Calculated properties

hybrid DFT (HSE06) predicts that BaCuGa$_{3}$(100) (space group I4mm, tetragonal) (8.8 Å thin film) has a work function φ of 3.3 eV.
DFT-PBEsol gives Hf$_{3}$Cu(110) (space group P4/mmm, tetragonal) (6.6 Å thin film) a work function φ of 4.0 eV.